Calculated properties

half-Heusler ZnNiSb by DFT-PBEsol (remark: not checked against measurements) → squared Drude plasma energy 45.2 eV²
hydroxylated anatase TiO2(001) (4.7 terminal OH per nm²) with adsorbed SiH2Cl2, coverage 0.78 per nm², intact by rev-vdW-DF2//r²SCAN+rVV10 (remark: not checked against measurements; partly dissociated, with a bond stretched by over 18%; the real surface's reconstruction is left out) → adsorption energy, defined as E(adsorbate/surface) − E(surface) − E(free adsorbate) -0.52 eV